Computed values

formula & symmetry & system & theory & remark & result \\
\hline
GaTaO₄ & I4₁md & n-type conduction & r²SCAN with spin–orbit coupling & - & maximum PF/τ at 300 K 4.8 ×10¹⁰ W/(m K² s); maximum PF/τ at 600 K 13 ×10¹⁰ W/(m K² s); maximum PF/τ at 900 K 23 ×10¹⁰ W/(m K² s) \\
chalcopyrite MgGeAs₂ & - & - & HSE06 with spin–orbit coupling & - & intrinsic conductivity per unit relaxation time (σ/τ) at T = 900 K 0.00031 ×10¹⁸ per Ω m s \\
BaAg₂ZrS₄ & I222 & holes & r²SCAN with spin–orbit coupling & - & S at carrier concentration 1e+18 cm⁻³ and T = 600 K 478 μV K⁻¹; S at carrier concentration 1e+19 cm⁻³ and T = 600 K 283 μV K⁻¹; S at carrier concentration 1e+20 cm⁻³ and T = 600 K 115 μV K⁻¹ \\
HgZnS₂ & Cm & holes & r²SCAN with spin–orbit coupling & The undoped crystal's own electrons and holes change the coefficient by 10 μV/K or more up to 10¹⁸ per cm³ at 900 K, and the second set's often at heavier doping and lower temperature too. Those values hang on the gap, and on giving electrons and holes the same relaxation time. r2SCAN usually makes a gap too narrow. HSE06 gives these bands a gap of 1.52 eV & S at carrier concentration 1e+18 cm⁻³ and T = 900 K 593 μV K⁻¹; S at carrier concentration 1e+19 cm⁻³ and T = 900 K 499 μV K⁻¹; S at carrier concentration 1e+20 cm⁻³ and T = 900 K 309 μV K⁻¹; S at carrier concentration 1e+21 cm⁻³ and T = 900 K 145 μV K⁻¹ \\
Ba3AgPdO6 & R-3c & - & r²SCAN & has imaginary modes & frequency of the most unstable phonon mode -169 cm-1 \\
SrCuScSe3 & P21/m & - & r²SCAN with spin–orbit coupling & The undoped crystal's own electrons and holes change the coefficient by 10 μV/K or more up to 10¹⁸ per cm³ at 600 K and up to 10¹⁹ at 900 K, and the second set's often at heavier doping and lower temperature too. Those values, of which some even have their sign reversed, hang on the gap, and on giving electrons and holes the same relaxation time. r2SCAN usually makes a gap too narrow. HSE06 gives these bands a gap of 1.27 eV & intrinsic Seebeck coefficient along the direction of highest electrical conductivity at 300 K -15 μV K⁻¹; intrinsic Seebeck coefficient along the direction of highest electrical conductivity at 600 K -13 μV K⁻¹; intrinsic Seebeck coefficient along the direction of highest electrical conductivity at 900 K -21 μV K⁻¹; intrinsic Seebeck coefficient along the second most conductive axis at 300 K -899 μV K⁻¹; intrinsic Seebeck coefficient along the second most conductive axis at 600 K -570 μV K⁻¹; intrinsic Seebeck coefficient along the second most conductive axis at 900 K -425 μV K⁻¹ \\
LuPtIn & P6̄2m & - & PBEsol with spin–orbit coupling & - & phonon energy ħω below which 50% of the resistivity ρ(77 K) arises 9.9 meV \\
Ca₂RhTiO₆ & P2₁/c & - & r²SCAN & - & 1D u_rms(Ca) at 298 K 0.082 Å; 1D u_rms(Rh) at 298 K 0.049 Å; 1D u_rms(Ti) at 298 K 0.063 Å; 1D u_rms(O) at 298 K 0.078 Å \\
Sr2CuO2I2 & I4/mmm & at 600 K & r²SCAN+rVV10 & - & median free path of the heat carriers 10 nm; median group velocity of heat-carrying phonons 2.1 km s⁻¹; median heat-carrier lifetime 4.4 ps \\
Mg2HfO4 & C2/m & at 600 K & r²SCAN & - & intragranular κ_lat along the a axis (grain size 100 nm) 2.7 W/m-K; b-axis lattice thermal conductivity of a single 100 nm grain 5.8 W/m-K; lattice thermal conductivity along the c axis within a single 100 nm grain 3.2 W/m-K \\
InGaF₆ & R3̄ & - & r²SCAN & - & frequency of the strongest IR mode 543 cm-1; IR intensity of the most intense mode 684 km/mol; combined IR intensity of all vibrational modes 2002 km/mol; highest longitudinal-optic (LO) polar mode frequency 633 cm-1 \\
TiCuSi & Pnma & - & r²SCAN & - & rms displacement of Ti along the a axis at 298 K 0.064 Å; root-mean-square displacement of titanium atoms along b at 298 K 0.068 Å; rms thermal displacement of Ti atoms parallel to c at 298 K 0.068 Å; rms displacement of Cu along the a axis at 298 K 0.081 Å; root-mean-square displacement of copper atoms along b at 298 K 0.074 Å; rms thermal displacement of Cu atoms parallel to c at 298 K 0.069 Å \\
MgGeSe₃ & P2₁/m & - & HSE & - & high-frequency dielectric constant ε_∞ 6.13; n 2.48; birefringence 0.279; below-bandgap Fresnel reflectance 0.180; electronic dipole polarizability 19.6 Å³ per formula unit \\
BaAu₂SiS₄ & I222 & holes & HSE06 with spin–orbit coupling & - & S at carrier concentration 1e+18 cm⁻³ and T = 300 K 410 μV K⁻¹; S at carrier concentration 1e+19 cm⁻³ and T = 300 K 217 μV K⁻¹; S at carrier concentration 1e+20 cm⁻³ and T = 300 K 70 μV K⁻¹ \\
ZrTe₅ & Cm & - & r²SCAN & signs depend on the cell's orientation & SHG coefficient d11 986 pm/V; SHG coefficient d31 115 pm/V; SHG coefficient d32 -80.3 pm/V; SHG coefficient d13 55.0 pm/V; SHG coefficient d33 -5.51 pm/V; SHG coefficient d12 4.69 pm/V \\
Na2SnTeO6 & P21/c & holes & r²SCAN with spin–orbit coupling & - & S at carrier concentration 1e+18 cm⁻³ and T = 300 K 760 μV K⁻¹; S at carrier concentration 1e+19 cm⁻³ and T = 300 K 562 μV K⁻¹; S at carrier concentration 1e+20 cm⁻³ and T = 300 K 365 μV K⁻¹; S at carrier concentration 1e+21 cm⁻³ and T = 300 K 176 μV K⁻¹ \\